Calculated properties

Ru2Co (C2/c) was studied in r2SCAN meta-GGA (remark: doubtful), where its direction-averaged ωp equals 5.584 eV.
Ti3InB (Pm-3m) was studied in DFT (PBEsol), where its direction-averaged ωp equals 3.062 eV, its orientation-averaged ρλ product equals 14.79 10⁻¹⁶ Ω m², its ν_VRH equals 0.204, its polycrystalline longitudinal sound velocity equals 6.864 km s⁻¹, its polycrystalline transverse sound velocity equals 4.184 km s⁻¹ and its elastic Debye temperature θD equals 549.0 K.